First-principles data

With HSE06, we obtain for RuNi3Si2 (P4mm) an electronic density of states near the Fermi level (within about 0.2 eV) of 0.235 states/eV per atom.